reaction Ir(CH2CHCH2)2* + H* → Ir(CH2CHCH2)* + CH3CHCH2* on the Ir(211) surface / rev-vdW-DF2 (remark: this method puts whole depositions too far uphill) / reaction energy (each species adsorbed separately) 0.11 eV
wurtzite-type Al0.75Sc0.25N with zinc substituted on 8.33% and titanium on 8.33% of the cation sites, stress-free, one quasi-random Al28Sc12Ti4Zn4N48 cell, single domain / r2SCAN+rVV10 (remark: not checked against measurements) / elastic constant C11 307 GPa / elastic constant C12 149 GPa / elastic constant C13 133 GPa / elastic constant C33 219 GPa / elastic constant C44 96 GPa
uncovered amorphous HfO2 surface, ligand transfer O* + SO2Cl2 → O-SO2Cl* + Cl*, which hands Cl to a top Hf atom (originally bonded to 5 O), 1.19 nm² cell / r2SCAN+rVV10 (remark: not checked against measurements; one patch of a glass that a learned potential made) / activation barrier (from the adsorbed state) 0.37 eV / transition-state energy (relative to the separated reactants) -0.64 eV / reverse barrier 2.51 eV / overall barrier (largest rise from any state to a later one) 0.37 eV
silicon dangling bond with one germanium and two silicon neighbors close to the interface of nitrided SiO2 on Si0.75Ge0.25(110) coherently strained to silicon, 0.7 Å into the Si0.75Ge0.25 from interface 1 / HSE06 (remark: one site in one model) / net spin moment (charge state -1) 0.00 μB / length of the Si atom's shortest bond, to Si (charge state -1) 2.343 Å / intrinsic atomic orbital (IAO) charge of the Si atom (charge state -1) -0.29 e
gaseous C3F6, name: hexafluoropropene / binary-encounter-Bethe (BEB) theory on Hartree-Fock orbitals with an ωB97M-V threshold (remark: not checked against measurements) / total electron-impact ionization cross section at 12 eV 0.0866 Å² / total electron-impact ionization cross section at 15 eV 0.327 Å² / total electron-impact ionization cross section at 20 eV 0.832 Å² / total electron-impact ionization cross section at 30 eV 3.38 Å² / total electron-impact ionization cross section at 50 eV 6.88 Å² / total electron-impact ionization cross section at 70 eV 8.54 Å²
(010) facet of YF3, reaction Y* + 3 F* + H2(g) → Y vacancy + YHF2(g) + HF(g) at a top Y atom (originally bonded to 8 F), 1.66 nm² cell / HSE06-D3(BJ)//r2SCAN+rVV10 (remark: r2SCAN+rVV10 missed its lab check on which materials etch) / overall reaction energy per atom removed 8.21 eV
(O2)_i in a-InGaO (In:Ga = 3:1), at a site beside a void where it rests at charge 0 as a triplet O2 molecule, with O bonded to no metal, and O bonded to no metal / HSE06 (remark: a learned potential made the glass; not checked against measurements, and a related check on crystals missed; one site in one model) / effective correlation energy U 0.52 eV
the gas-phase oxygen transfer Ru(tmm)(CO)2 + N2O → RuO(tmm)(CO)2 + N2, tmm: trimethylenemethane / ωB97X-D3(BJ) / Hirshfeld charge on the Ru in the first reactant 0.34 e / N-O distance (reacting bond in the second reactant) 1.18 Å / N-O Mayer bond order (reacting bond in the second reactant) 1.74 / Hirshfeld charge on the N at the reaction site in the second reactant 0.22 e
(101)-oriented α-cristobalite SiO2 with a single-silanol surface concentration of 4.9 × 10¹⁴ cm⁻², C atom (in C4H9Cl2HfO; bonded to 3 H and C; one of 3 alike) of the adsorbed product of the step O-HfCl3* + tBuOH → O-HfCl2(OtBu)* + HCl (earlier: HfCl4 binds at O-H and loses Cl as HCl), coverage 0.61 per nm² / PBEsol ΔSCF on r2SCAN+rVV10 geometries (remark: its lab check passed, but had no case like this; the product may have lower forms) / core-level C 1s binding energy (from the vacuum level of the adsorbate-free surface, calibrated to one measured line) 290.10 eV
gaseous PdI⁺, triplet, cation of: palladium monoiodide / r2SCAN-D4//ωB97X-D3(BJ) (remark: the singlet is spin-contaminated, so the true gap is probably about twice this; a ground state's spin is unsure) / electronic energy of the singlet relative to the triplet 0.11 eV
InGaZnO4 (amorphous, bare surface), surface Zn atom (bonded to 3 O, and to C of the adsorbate; 1.7 Å below the adsorbate-free surface's top heavy atom) beside reacted MgCp2 (split into C5H5Mg (on O and Zn) and C5H5 (on In)), coverage 0.86 per nm² / HSE06 ΔSCF on r2SCAN+rVV10 geometries (remark: its lab check passed, but had no case like this; one small patch, and a learned potential made the glass; other products may be lower) / core-level Zn 2p3/2 binding-energy shift (relative to the substrate's own line) 0.32 eV
reaction Ti(CH3)Cl3* + SiI3* → Ti(CH3)Cl2* + SiClI3* on the Si-terminated C54-TiSi2(111) surface / rev-vdW-DF2 (remark: close to its periodic image, so may depend on the cell's size; further bonds break past the saddle) / Ti-Cl distance in the transition state (breaking bond) 2.81 Å / Cl-Si distance in the transition state (forming bond) 2.49 Å / magnitude of the transition state's imaginary frequency (rigid slab) 68 cm-1 / net Bader charge on the adsorbate in the transition state -0.63 e / zero-point correction to the forward barrier -0.05 eV
Al(CH3)3Cl(ads) → Al(CH3)2Cl(ads) + CH3(ads) on Ru(0001) / harmonic transition-state theory on rev-vdW-DF2 (remark: this method missed its lab check on barriers; a bond is so stretched that an adsorbate may be little more than its pieces; the path may not begin at the reactant's pose; only an estimate, as no saddle converged; further bonds break past the saddle) / log10 of the forward rate constant in s⁻¹ (200 °C) -1.2 / log10 of the forward rate constant in s⁻¹ (300 °C) 1.3 / log10 of the forward rate constant in s⁻¹ (400 °C) 3.1
zinc oxide, As_Zn, charge +2, spin 1/2, about C3v symmetry / PBEsol on HSE06 geometries (remark: this charge is never the stable one) / net spin on all the As atoms 0.18 electrons / net spin on all the O atoms 0.69 electrons / net spin on all the Zn atoms 0.13 electrons
outward diffusion of F at the Si-terminated CoSi2(111) surface, the most weakly bound atom of an adsorbed layer of 10.1 F atoms/nm² (5 per cell), with the others left on the surface, from its most stable site 2.58 to 5.16 Å deep to that up to 2.58 Å deep / RPBE on rescaled rev-vdW-DF2 geometries (remark: not checked against measurements; the thin clean slab is slightly more stable with its upper planes slid) / overall barrier (without zero-point energy) 0.45 eV
elementary step CHCHCC* → CHCHC* + C* on the Mo/N termination of β-Mo2N(001) / harmonic transition-state theory on rev-vdW-DF2 (remark: this method missed its lab check on barriers; a much lower path may exist) / log10 of the forward rate constant in s⁻¹ (200 °C) -0.2 / log10 of the forward rate constant in s⁻¹ (300 °C) 2.0 / log10 of the forward rate constant in s⁻¹ (400 °C) 3.7 / log10 of the backward rate constant in s⁻¹ (300 °C, per site at unit coverages) -1.4
wurtzite ZnO with Li on 8.33% of the cation sites and B on 8.33% of the cation sites, stress-free, one quasi-random Zn40Li4B4O48 cell / r2SCAN+rVV10 / effective coordination number of O 3.2 / mean bond length of O 1.808 Å
germanium [Fd-3m, #227], in compression along [111], other stresses relaxed / RPBE / true compressive stress (at 0.8% compressive strain) 0.91 GPa / true compressive stress (at 2% compressive strain) 2.39 GPa / true compressive stress (at 4% compressive strain) 4.93 GPa / true compressive stress (at 6% compressive strain) 7.45 GPa / true compressive stress (at 8% compressive strain) 9.85 GPa / true compressive stress (at 10% compressive strain) 12.3 GPa
InAl7N8 [Cm], Cd on In's site, an ordered alloy, with the pure elements as reservoirs / r2SCAN with HSE06 band edges (remark: not checked against measurements) / formation energy with Fermi level in mid gap 1.76 eV / most stable charge with Fermi level in mid gap -1 e
the gas-phase abstraction AlH(CH3)2 + Cl → AlH(CH2)(CH3) + HCl / transition-state theory with Eckart tunneling on ωB97M-V//ωB97X-D3(BJ) (remark: in ωB97M-V at 300 °C it's limited by collisions, so only an upper bound; overstated, as the saddle lies below the reactants; the pair may be trapped as a complex) / log10 of the rate constant in cm³ molecule⁻¹ s⁻¹ (100 °C, high-pressure limit) -9.3 / log10 of the rate constant in cm³ molecule⁻¹ s⁻¹ (200 °C, high-pressure limit) -9.3 / log10 of the rate constant in cm³ molecule⁻¹ s⁻¹ (300 °C, high-pressure limit) -9.3 / log10 of the rate constant in cm³ molecule⁻¹ s⁻¹ (400 °C, high-pressure limit) -9.4
Sn replacing In, plus added H, near the interface of an amorphous HfO2 layer on amorphous In3GaZn2O8, 1.5 Å into the amorphous In3GaZn2O8 from interface 1 / HSE06 (remark: one site in one model; a metastable level; this method missed its lab check) / transition level above valence band of amorphous In3GaZn2O8 (+1/0) 2.25 eV
gaseous VO2, name: vanadium dioxide / CCSD(T)//ωB97X-D3(BJ) (remark: not checked against measurements; not a one-electron transition, so may not be a spectrum's first strong band) / vertical electron affinity 1.79 eV / anion vertical detachment energy 1.99 eV
vitreous Ta2O5, one N2 molecule, at one cell's lowest site, centred 3.24 Å from the nearest atom of the undisturbed glass, closest contact N to O 2.96 Å, at rest / r2SCAN+rVV10 (remark: a learned potential made the glass) / harmonic wavenumber of the guest with the glass held still (highest mode) 2490 cm-1 / harmonic wavenumber of the guest with the glass held still (2nd highest mode) 140 cm-1 / harmonic wavenumber of the guest with the glass held still (3rd highest mode) 120 cm-1 / harmonic wavenumber of the guest with the glass held still (4th highest mode) 110 cm-1 / harmonic wavenumber of the guest with the glass held still (5th highest mode) 80 cm-1 / harmonic wavenumber of the guest with the glass held still (6th highest mode) 60 cm-1
the gas-phase dissociative ionization e⁻ + GaF → Ga⁺ + F + 2 e⁻ / B2GP-PLYP-D3(BJ)//ωB97X-D3(BJ) (remark: not checked against measurements) / thermochemical threshold energy at 0 K 11.93 eV
Ge(GeH3)2(SiH3)-H + OH⁻ (aqueous Ge-H cleavage, SiGe cluster model), 3 further explicit waters, etchant at 1 mol/L, direct path with no adduct / PBE0-D3(BJ)/SMD//B3LYP-D4 (remark: this method missed its lab check; no saddle was found, so a constrained structure stands in for it) / Gibbs energy of the first transition state relative to the separated reactants (Ge-O forms and Ge-H breaks, 25 °C) 126.5 kJ/mol
Si(110), with one H on each top Si atom, etch step (*Si)(*SiH)2SiH + HCl(g) → (*Si)(*SiH)2SiCl + H2(g) (HCl replacing H), 1.25 nm² cell / rev-vdW-DF2//r2SCAN+rVV10 (remark: r2SCAN+rVV10 missed its lab check on barriers) / activation barrier (from the adsorbed state) 1.26 eV / transition-state energy (relative to the separated reactants) 1.12 eV / reverse barrier (from the adsorbed products) 1.22 eV
amorphous In-Zn oxide (In:Zn = 1:3), O atom (bonded to 1 In and 3 Zn; 3.66 Å from the defect) at an O vacancy holding one H (charge +1; as H on metal; the missing O was bonded to 1 In and 3 Zn; nearest metals Zn at 2.0 Å, Zn at 2.0 Å, In at 2.4 Å, Zn at 2.4 Å and Zn at 3.2 Å) / r2SCAN (remark: not checked against measurements; a learned potential made the glass; without the cell's charged background, about 0.2 eV higher per unit of positive charge; with the core hole its sign may differ) / initial-state O 1s binding-energy shift (relative to its element's mean in the defect-free film) 0.19 eV / initial-state O 1s binding-energy shift (relative to the same atom without the defect) 0.04 eV
amorphous In-Zn oxide (In:Zn = 1:5), Zn atom (bonded to 4 O; 3.99 Å from the defect) at interstitial H (charge +1; as a hydroxyl; nearest metals Zn at 2.4 Å, Zn at 2.4 Å, Zn at 2.4 Å, Zn at 2.5 Å and Zn at 2.5 Å) / HSE06 on r2SCAN geometries (remark: such values missed their lab check; a learned potential made the glass) / quadrupole coupling C_Q of ⁶⁷Zn -17.1 MHz
CHCHO(ads) → HCO(ads) + CH(ads) on Rh(211) / harmonic transition-state theory on rev-vdW-DF2 (remark: this method missed its lab check on barriers) / log10 of the forward rate constant in s⁻¹ (200 °C) 4.6 / log10 of the forward rate constant in s⁻¹ (300 °C) 6.0 / log10 of the forward rate constant in s⁻¹ (400 °C) 7.0 / log10 of the backward rate constant in s⁻¹ (300 °C, per site at unit coverages) 1.4
aqueous-phase deprotonation reaction [Ru(NH3)3(H2O)3]²⁺ → [Ru(NH3)3(OH)(H2O)2]⁺ + H⁺ / r2SCAN-D4/SMD//B3LYP-D4 with 12 explicit outer waters (remark: the same calculation in ωB97M-V/SMD missed its lab check; the method's mean absolute error on like measurements is 2.6 log units) / pKa at 25 °C 7.0
gaseous ReO3Cl⁻, doublet, anion of: chlorotrioxorhenium / ωB97X-D3(BJ) / largest O-Re-O angle 116 degrees
a free-standing (010) film of 6 cation layers cut from antipolar orthorhombic (Pbca) Hf0.5Zr0.5O2, indexed on a 10.0 × 5.2 × 5.1 Å cell, Hf and Zr in alternate planes, with 2 H2O taken up on each face per 51 Å² cell / r2SCAN+rVV10 (remark: not checked against measurements; sensitive to the arrangement of H) / change from the bulk in the spacing between cation layers 1 and 2 (counted from the face with the higher vacuum level) -2.0 % / change from the bulk in the spacing between cation layers 2 and 3 (counted from the face with the higher vacuum level) 0.5 % / change from the bulk in the spacing between cation layers 3 and 4 (counted from the face with the higher vacuum level) -0.2 % / change from the bulk in the spacing between cation layers 4 and 5 (counted from the face with the higher vacuum level) 0.4 % / change from the bulk in the spacing between cation layers 5 and 6 (counted from the face with the higher vacuum level) -1.5 %